With r²SCAN+rVV10, we obtain for RuO4 adsorbed on a full inhibitor layer of CF3COOH (bound by CF3COOH → C2O2F3* + ½ H2; 5.6 per nm²) on pristine TiN(100) (1.78 nm² cell) (remark: its electronic state is in doubt) a d$_{min}$(Ru_molecule–F_inhibitor) of 3.35 angstrom, a height of the precursor's Ru relative to the undisturbed layer's topmost non-H atom of 2.8 angstrom and a net QTAIM (Bader) charge of the adsorbed species of -0.04 e.